Task: estimate the HSE result for the (11-20) surface of BeSnAs2 (R3m) (4.0 Å film).
Answer: E<sub>vac</sub> − E<sub>CBM</sub> 4.18 eV

Q: What does rev-vdW-DF2 give for Mg<sub>3</sub>ICl<sub>5</sub> (P31m)?
A: The formation energy from the elements is -1.93 eV/atom.

Q: What does r²SCAN give for bismuth substituting for tin (BiSn) (site 1 of 2) in Sn<sub>2</sub>GeSiO<sub>8</sub> (Cmm2) (1 in 8)?
A: The highest spin moment of any atom is 0.128 μ_B.

Q: What does HSE06@PBE give for tellurium substituting for selenium (TeSe) (site 2 of 6) in MgCd<sub>4</sub>ZnSe<sub>6</sub> (Pm) (1 in 12)?
A: The calculated maximum bandgap in the neighbourhood of the Fermi energy is 1.640 eV and the calculated gap between the highest occupied and lowest unoccupied levels is 1.640 eV.

Task: estimate the RPBE result for a (100) slab of V<sub>2</sub>RuCoSi<sub>2</sub> (Pmn2<sub>1</sub>) (5.5 Å film).
Answer: calculated electronic band gap 0.00 eV

Q: What does GGA-PBE give for a two-dimensional crystal of Ga<sub>2</sub>SeS (P-3m1) (1 layer)?
A: The calculated E<sub>g</sub> (direct) is 2.365 eV.

Task: estimate the HSE result for a neutral Te-on-Se antisite (site 1 of 2) in Ge6S3Se2Te (P3m1) (36-atom cell).
Answer: calculated maximum bandgap in the neighbourhood of the Fermi energy 0.392 eV and calculated gap between the highest occupied and lowest unoccupied levels 0.392 eV

Q: What does HSE06@PBE give for a (11-20) slab of YLuO<sub>3</sub> (P3m1) (3.6 Å film)?
A: The calculated E<sub>g</sub> (direct) is 4.533 eV.

Q: What does GGA-PBE give for tin substituting for aluminum (SnAl) in AlGaH<sub>6</sub> (Imma) (1 in 4)?
A: The lattice constant a is 6.729 Å, the cell length b is 6.664 Å, the unit cell dimension c is 9.491 Å, the average of the 6 shortest interatomic distances from the doping site is 1.895 Å and the volumetric strain based on volume per atom is 7.463 %.

Task: estimate the DFT-LDA result for K<sub>3</sub>NaGa<sub>6</sub> (I4mm) (remark: doubtful: the cell and its end members may not have kept one structure).
Answer: formation energy referenced to the I4/mmm phases of K<sub>2</sub>Ga<sub>3</sub> and Na<sub>2</sub>Ga<sub>3</sub> 5.294 meV per atom

Task: estimate the GGA-PBE result for a (11-20) slab of In<sub>4</sub>GaP<sub>3</sub>Sb<sub>2</sub> (R3m) (4.3 Å film).
Answer: E<sub>vac</sub> − E<sub>CBM</sub> 3.42 eV

Task: estimate the PET-OMat-S (machine-learned potential) result for a (110) slab of Li<sub>3</sub>Cd (Fm-3m) (9.3 Å film).
Answer: surface energy 0.54 J/m²

Q: What does GGA-PBEsol give for a neutral vacant platinum site (VPt) in half-Heusler ScPtSb (24-atom cell, from the pure elements)?
A: The E<sub>f</sub> is 2.35 eV.

Task: estimate the GGA-PBEsol result for Nb3Rh (Pm-3n).
Answer: density of states within about 0.4 eV of the Fermi energy 0.903 states/eV per atom

Task: estimate the GGA-PBE result for a neutral vacant oxygen site (VO) (next to 3 Ga and 1 Sc) in Sc<sub>2</sub>InGaO<sub>6</sub> (P-3m1) (30-atom cell, from the pure elements).
Answer: E<sub>f</sub> 3.43 eV

Q: What does DFT-LDA give for Sc<sub>2</sub>Ge<sub>2</sub>Se<sub>2</sub>S<sub>3</sub> (P3m1)?
A: The formation energy from the elements is -1.16 eV/atom.